CsYMnBr6 (P312)
functional: DFT (LDA)
remark: doubtful
average electron effective mass: 4.80 m₀

Li2SiTeSe2 (Cmc21)
functional: AK13
remark: doubtful
average electron effective mass: 1.20 m₀

Ca3SeC3 (P-6m2)
functional: DFT-HSE06
average electron effective mass: 1.06 m₀

Mg2Cd4S4TeSe (Cm)
functional: BEEF-vdW
average electron effective mass: 0.15 m₀

BeZnHg3Te5 (P1)
functional: DFT-PBEsol
average electron effective mass: 0.03 m₀

ZrMoO5 (C2/c)
functional: r²SCAN+D3(BJ)
average electron effective mass: 1.21 m₀

GaB2P2Sb (P3m1)
functional: GLLB-SC
average electron effective mass: 0.34 m₀

InGa2Al2Sb5 (Cm)
functional: HISS
remark: doubtful
average electron effective mass: 0.17 m₀